Calculated properties

According to HSE06+SOC, electrons in Ti$_{2}$Sc$_{2}$O$_{7}$ (C2/m) has a highest power factor over relaxation time (300 K) of 15 ×10¹⁰ W/(m K² s), a highest power factor over relaxation time (600 K) of 22 ×10¹⁰ W/(m K² s) and a highest power factor over relaxation time (900 K) of 23 ×10¹⁰ W/(m K² s).
According to r2SCAN+SOC, electrons in TlAlCl4 (Pnma) has a Seebeck coefficient at 300 K (doping 1e+18 per cm³) of -701 μV/K, a Seebeck coefficient at 300 K (doping 1e+19 per cm³) of -503 μV/K, a Seebeck coefficient at 300 K (doping 1e+20 per cm³) of -305 μV/K and a Seebeck coefficient at 300 K (doping 1e+21 per cm³) of -107 μV/K.
According to r2SCAN, dysprosium oxysulfide (Dy$_{2}$O$_{2}$S) (P$\bar{3}$m1) (at 600 K) has a lattice thermal conductivity (a) of 8.2 W/(m K), a lattice thermal conductivity (b) of 8.2 W/(m K) and a lattice thermal conductivity (c) of 5.5 W/(m K).
At the r2SCAN+SOC level, holes in In$_{2}$Te$_{2}$Se (I4$_{1}$md) shows a Seebeck coefficient at 600 K (doping 1e+18 per cm³) of 587 μV/K, a Seebeck coefficient at 600 K (doping 1e+19 per cm³) of 393 μV/K, a Seebeck coefficient at 600 K (doping 1e+20 per cm³) of 224 μV/K and a Seebeck coefficient at 600 K (doping 1e+21 per cm³) of 96 μV/K.